Formula & Symmetry & System & Method & Result \\
\hline
Sr₂Zn₂As₃ & C2/m & - & r2SCAN meta-GGA & formation energy per atom -1.0 eV atom⁻¹ \\
HgGeSe & Pmn2₁ & biaxial ε∥ = +1.2%, (001) plane & DFT (PBEsol) & cell volume per atom 25 Å^3/atom \\
Na₂Li₂SeTe & P4mm & - & MN12-SX & computed band gap 3.1 eV \\
MgSc2ZrO6 & R3 & - & MACE-MPA-0 (machine-learned potential) & cell volume per atom 12 Å^3/atom \\